Calculated properties

* PdSeTe (P213): DFT (PBE) (remark: doubtful: it includes the strain energy of another functional's geometry) excess enthalpy over a mechanical mixture of Pa-3 PdSe2 and Pa-3 PdTe2 4.520 meV per atom